GAM predicts that NbMoGe4 (C2/m) has an E$_{form}$ of -0.43 eV atom⁻¹.
r2SCAN gives Si2GeSn (Cm) (-1% uniaxial strain along [010]) a lattice constant a of 14.75 Å, a b-axis length of 4.041 Å, a lattice constant c of 6.717 Å, a volumetric mass density of 4.133 g cm⁻³, an average distance from each atom to its closest neighbor of 2.439 Å and a minimum distance from Si to its nearest neighbors of 2.364 Å.